compound, symmetry, theory, remark, result
CsLaRh4As4, P4/mmm, r2SCAN meta-GGA, the magnetic order is undecided, site magnetic moment (max.) 0.09 Bohr magnetons; net magnetization 0.02 T; magnitude of the spin polarisation P at the Fermi energy 31 %
Cr3Si5B, Pmmm, r2SCAN meta-GGA, -, site magnetic moment (max.) 1.96 Bohr magnetons; net magnetization 0.00 T; magnitude of the spin polarisation P at the Fermi energy 0.00 %; energy by which FM order is favored over the best competing order -10 meV per magnetic atom